DFT results

At the r2SCAN meta-GGA level, tetragonal Sr2HfO4 (space group I41/acd, #142) (remark: has imaginary modes) shows an electronic part of the relative permittivity (εel) of 3.79, a refractive index n of 1.95, a linear birefringence of 0.016, an electronic zero-frequency reflectivity R(0) of 0.103, an αel of 12.2 Å³ per formula unit and a frequency of the highest polar LO mode of 701 cm⁻¹.
At the r2SCAN+rVV10 level, hexagonal Ba5As3 (space group P63/mcm, #193) (remark: has imaginary modes) shows a largest imaginary phonon frequency of -24 cm⁻¹.